DFT results

LuScAsTe (space group R3m) by OFR2 => electronic density of states near the Fermi level (within about 0.2 eV) 0.491 states/eV per atom, mean carrier speed at the Fermi energy 3.841 10⁵ m/s
YGaAl₂ (space group No. 123) by PBEsol => elastic stiffness c33 135.6 GPa, elastic stiffness c44 56.60 GPa, ħω_p (directional average) 6.189 eV, bare in-plane plasma frequency ωp,ab 6.140 eV, intraband plasma frequency ωp (E ∥ c) 6.287 eV, directionally averaged resistivity–mean free path product 11.76 10⁻¹⁶ Ω m²